Crystal; Symmetry; Case; Functional; Remark; Result
gas-phase dissociative electron attachment e⁻ + SiMe(OEt) → SiMe + OEt⁻; -; -; B2GP-PLYP-D3(BJ)//ωB97X-D3(BJ); not checked against measurements; thermochemical threshold energy at 0 K 3.10 eV
AsIn; -; Ti on the In site, charge +1, no free-carrier scattering, 1e20 defects/cm³; r2SCAN + T-matrix and Boltzmann transport; "this method missed its lab check on dopants that give free carriers; the host's gap nearly or wholly closes in this functional"; lattice thermal conductivity at 300 K (with only the defect's mass change) 20.5 W/(m K)
InGaZnO₄ (amorphous, low density, 4.75 g/cm³); -; "In atom (with a share of the trapped electrons; neighbours O at 2.10, 2.16, 2.18, 2.20 and 2.57 Å; nearest metal In at 3.04 Å; 1.93 Å from the defect) at an O vacancy (charge 0; the missing O was bonded to 3 In; nearest metals In at 1.8 Å, In at 1.9 Å, In at 2.3 Å, Ga at 3.2 Å and Zn at 3.6 Å)"; LAK ΔSCF on r2SCAN geometries; "not checked against measurements; a learned potential made the glass"; core-level In 3d binding-energy shift (relative to its element's mean in the defect-free film) -0.64 eV
Al₃Ru₂; I4/mmm, No. 139; aluminum-on-ruthenium-site plus ruthenium monovacancy pair; DFT (PBEsol); "not checked against measurements; uses lower magnetic states in which it wasn't relaxed"; binding energy (positive if they attract) (Ru vacancy and Al on Ru's site) 0.30 eV
gaseous AlH(OMe)⁺; -; singlet, cation of: hydrido(methoxo)aluminium; ωB97X-D3(BJ); -; "zero-point energy 1.341 eV; lowest harmonic wavenumber 146 cm-1; highest harmonic wavenumber 3197 cm-1"
Si(100)-(2×1):H with one H per dimer atom; -; reaction Si-H* + Ru(C6H6)(chd) → Si-Ru(chd)(C6H6·H)* (Ru(C6H6)(chd) = (benzene)(1,3-cyclohexadiene)ruthenium), 1.18 nm² cell; ωB97M-V//r2SCAN+rVV10; "r2SCAN+rVV10 missed its lab check on barriers; a higher saddle may lie on the way; a lower path may exist; an unconfirmed saddle"; "activation barrier (from the adsorbed state) 1.11 eV; transition-state energy (relative to the separated reactants) 0.40 eV"
CCCHCCC_ads on molybdenum (321); -; -; rev-vdW-DF2; -; "net Bader charge on the adsorbate -2.69 e; work function change on adsorption (one adsorbate per 1.11 nm²) 0.09 eV; highest harmonic wavenumber of the adsorbate 3018 cm-1"
SiH2 adsorbed on bare Ir(111); -; coverage 0.98 per nm², reacted: split into SiH (on Ir) and H (on Ir), 1 Si-H bond opened; r2SCAN+rVV10; this method missed its lab check; reactive adsorption energy from the gas (negative if exothermic) -5.57 eV
AsGa; -; Pd on the Ga site, in the growth that favours it most, with chemical potentials relative to the elements of -0.62 eV for Pd and -0.7 eV for Ga; r2SCAN with HSE06 band edges; not checked against measurements; formation energy with Fermi level at valence band top (charge -2) 3.60 eV
surface-hydroxylated m-HfO₂(-111) (2.3 OH_t and 2.3 OH_br per nm²); -; "surface Hf atom (bonded to 6 O, and to Br of the adsorbate; 1.5 Å below the adsorbate-free surface's top heavy atom) beside the adsorbed product of the step O-HfBr3* + H2O → O-HfBr2(OH)* + HBr (earlier: HfBr4 binds at O-H and loses Br as HBr), coverage 0.76 per nm²"; r2SCAN+rVV10; the product may have lower forms; "shortest bond length Hf-O 2.04 Å; longest bond length Hf-O 2.41 Å; bond length Hf-Br (to the adsorbate) 2.90 Å"
AlN(0001) with 3/4 ML NH₂ and 1/4 ML NH₃ on the top-layer Al atoms; -; bis(dimethylamino)dimethylsilane adsorbed, 1.00 nm² cell; optB88-vdW//r2SCAN+rVV10; "not checked against measurements; the polar slab has an unscreened field"; molecular adsorption energy (negative if bound) -0.76 eV
the transition state of the gas-phase reaction HN(CH3)2 + SiH(OSiH3)3 → H2 + Si(OSiH3)3(N(CH3)2); -; "singlet path; second reactant: a molecular model of a hydride; surface modeled: silica"; ωB97X-D3(BJ); -; "H-N distance (breaking bond) 1.13 Å; H-N Mayer bond order (breaking bond) 0.59; Si-H distance (breaking bond) 2.27 Å; Si-H Mayer bond order (breaking bond) 0.22; H-H distance (forming bond) 1.28 Å; H-H Mayer bond order (forming bond) 0.42"
saddle point for the gas-phase SiCl₄ + HI → SiCl₃I + HCl protonolysis reaction; -; singlet path; ωB97X-D3(BJ); -; "Si-Cl distance (breaking bond) 2.31 Å; Si-Cl Mayer bond order (breaking bond) 0.70; H-I distance (breaking bond) 2.01 Å; H-I Mayer bond order (breaking bond) 0.35; Si-I distance (forming bond) 2.73 Å; Si-I Mayer bond order (forming bond) 0.73"
wurtzite Al₀.₇₅Sc₀.₂₅N containing 4.17 at.% indium relative to total cations; -; stress-free, one quasi-random Al34Sc12In2N48 cell, lowest unconstrained path found for polarization reversal in 48 formula units; HSE06 on r2SCAN+rVV10 geometries; not checked against measurements; switching barrier 72.4 meV per formula unit
neutral Li atom interacting with a neutral Al atom in vacuum; -; lowest electronic state found, relative to the separate atoms; scalar-relativistic ωB97M-V; not checked against measurements; "interaction energy (0.05 Å apart) 8103.2 eV; interaction energy (0.07 Å apart) 5203.3 eV; interaction energy (0.1 Å apart) 3126.5 eV; interaction energy (0.125 Å apart) 2206.4 eV; interaction energy (0.15 Å apart) 1626.5 eV; interaction energy (0.2 Å apart) 972.3 eV"
3C-SiC; F-43m; Pt on C's site, charge +2, no free-carrier scattering, 1e20 defects/cm³; HSE06 (partly with r2SCAN force constants) + T-matrix and Boltzmann transport; "the same calculation in r2SCAN missed its lab check on dopants that give free carriers; the defect's scattering is probably a little low; from a small supercell, whose images affect the defect strongly"; "lattice thermal conductivity at 200 K 198 W/(m K); lattice thermal conductivity at 400 K 148 W/(m K); lattice thermal conductivity at 600 K 115 W/(m K)"
Ag; Fm-3m, No. 225; P interstitial defect; DFT (r2SCAN); -; "relaxation volume (216-site supercell) 29.1 Å³; distance from the defect atom to the nearest Ag atom 2.38 Å; Bader charge of the P defect atom -0.31 e"
Re at the coincidence boundary between Mo (001) and TiN (001); -; substituting on the most open Mo site, one solute atom per 0.79 nm², matched at 8:9 surface cells, rotated by 45°, TiN strained by -0.7% and -0.7%; DFT (r2SCAN); "not checked against measurements; an idealized interface, with no sites tried inside the TiN"; segregation energy from a substitutional site in bulk Mo (negative if bound) 0.51 eV
extra N atom at an interstitial site in an amorphous HfO₂ stack between TiN(001) electrodes, O-enriched by 5.2 per nm²; -; 1.2 Å from the electrode's outer plane at interface 1, 8.6×10¹³ per cm²; LAK; "one site in one model; includes another atom's leaving its site; includes a wider rearrangement of the stack; not checked against measurements"; formation energy at the electrode's Fermi level (against N2 molecules) 1.35 eV
α-quartz O₂Si; P3₂21, No. 154; N on the O site neighboring B on the Si site, charge +1, spin 1/2, about C1 symmetry, nucleus: B with 2 O at 1.32 to 1.33 Å and 1 N at 1.54 Å, part of the defect, 1.54 Å from the atom with the most spin; hybrid DFT (HSE06); in a test radical the isotropic part was over 25% off the all-electron value; "principal ¹¹B hyperfine value (smallest in size) -15.5 MHz; principal ¹¹B hyperfine value (middle in size) -22.8 MHz; principal ¹¹B hyperfine value (largest in size) -24.8 MHz; core-polarization part of the isotropic ¹¹B hyperfine coupling 1.29 MHz"
carbon-bridged OSG (SiCOH) with bridging CH₂:O = 1:3 (model Si₃₂C₁₆O₄₈H₃₂); -; reaction Si-C + H2 → Si-H + H-C of one molecule with one Si-C bond, at one 1.86 Å bond picked for a low transition state, with the attacked Si bonded to 1 O and 3 C, and the leaving C to 2 H and 2 Si at angles of 99°, 107° and 132° to the bond; r2SCAN on r2SCAN+rVV10 geometries; "not checked against measurements; the glass is a bond-switching model"; energy of the molecule beside the bond before it reacts (relative to the free gas and the empty glass) 0.09 eV
hydroxylated α-Al₂O₃(0001) slab bearing 15.3 bridging OH per square nanometer of surface; -; "band of the bend of OH bonded to two Al (the 3rd highest in wavenumber of 3 such; one mode per cell) at the reacting site before the step O-H* + SiCl4 → O-SiCl3* + HCl, 1.4 nm² cell"; rev-vdW-DF2; "such values missed their lab check in r2SCAN+rVV10; less sure, as it couples to atoms that were held"; harmonic wavenumber 749 cm-1
amorphous In-Ga-Zn oxide (In:Ga:Zn = 1:1:2); -; "Ga atom (bonded to 4 O; 2.34 Å from the defect) at interstitial H (charge +1; as a hydroxyl; nearest metals Ga at 2.3 Å, Zn at 2.4 Å, Ga at 2.7 Å, Zn at 2.9 Å and Ga at 3.6 Å)"; HSE06 on r2SCAN geometries; "such values missed their lab check; a learned potential made the glass"; quadrupole coupling C_Q of ⁷¹Ga -18.1 MHz
O adatom on free-standing monolayer SnS (puckered); -; -; r2SCAN+rVV10; "an unsure charge correction; such values missed their lab check"; "transition level above valence band (+2/0) -0.17 eV; transition level below conduction band (+2/0) 2.04 eV; transition level relative to the vacuum level (+2/0) -5.13 eV; transition level above valence band (0/-2) 1.35 eV; transition level below conduction band (0/-2) 0.52 eV; transition level relative to the vacuum level (0/-2) -3.60 eV"
the gas-phase dissociation H2SO4 → SO2(OH) + OH; -; parent molecule: sulfuric acid; CCSD(T)//ωB97X-D3(BJ); not checked against measurements; bond dissociation energy at 0 K 3.89 eV
gaseous RhF6; -; name: rhodium hexafluoride; ωB97M-V//ωB97X-D3(BJ); spin-contaminated; change in the cation's energy on relaxing from the neutral's geometry (the cation is in loosely held pieces) -1.27 eV
bixbyite In₂O₃; -; La on the In site, C2-symmetric In site, neutral, 1e20 defects/cm³; PBEsol (partly with r2SCAN force constants) + T-matrix and Boltzmann transport; the same calculation in r2SCAN missed its lab check; "lattice thermal conductivity at 300 K (free paths limited by boundaries to 20 nm) 3.36 W/(m K); lattice thermal conductivity at 300 K (free paths limited by boundaries to 100 nm) 5.41 W/(m K); lattice thermal conductivity at 300 K (free paths limited by boundaries to 1000 nm) 9.00 W/(m K)"
gaseous BO2⁺; -; triplet, cation of: boron dioxide; r2SCAN-D4//ωB97X-D3(BJ); the singlet is spin-contaminated, so the true gap is probably about twice this; electronic energy of the singlet relative to the triplet 0.33 eV
gaseous IrO2(OH); -; name: hydroxodioxoiridium; ωB97X-D3(BJ); -; "Hirshfeld charge on the Ir atom 0.57 e; Hirshfeld charge on each lone O on the central Ir -0.23 e; Hirshfeld charge on the hydroxo ligand -0.10 e"
isolated slab with 6 metal-atom layers built from bulk ferroelectric Pca21 Hf₀.₅Zr₀.₅O₂ in the (010) orientation; -; polar axis c, Hf and Zr in alternate planes, with 2 HCl taken up on each face per 27 Å² cell; HSE06 on r2SCAN+rVV10 geometries; "this method missed its lab check; sensitive to the arrangement of H; the k-mesh can miss a band edge"; ionisation energy (from the bulk band edge, mean of both faces) 9.52 eV
clean TiN (100) facet; -; "reaction [C4H9S]* + MoCp2H2 → H* + [C4H9S]MoH(C5H5)2 (MoCp2H2 = bis(cyclopentadienyl)dihydridomolybdenum) at a full inhibitor layer of butanethiol (bound by BuSH → C4H9S* + ½ H2; 5.6 per nm²), less one molecule per cell,, 1.78 nm² cell, gas at 10 Pa"; transition-state theory on optB88-vdW//r2SCAN+rVV10; "not checked against measurements; a higher saddle may lie on the way; from a constrained structure, not a true saddle; the reference layer relaxed to a lower form; with estimated vibrations"; "Arrhenius activation energy of the reaction from the adsorbed state (250 °C) 2.73 eV; log10 of the rate constant of the reaction from the adsorbed state in s⁻¹ (250 °C) -14.0; log10 of the reaction probability per collision (250 °C) -25.7"
rhombohedral AlLaO₃; -; N interstitial defect, in the lowest form on its migration path; DFT (PBEsol); "rough, as the host's stress is far from linear; a rival form or path lies close; not checked against measurements"; "lowest principal value of the elastic dipole (positive if it expands the crystal) (charge -1, Fermi level at the valence band top) 7.6 eV; middle principal value of the elastic dipole (positive if it expands the crystal) (charge -1, Fermi level at the valence band top) 17.3 eV; highest principal value of the elastic dipole (positive if it expands the crystal) (charge -1, Fermi level at the valence band top) 30.4 eV"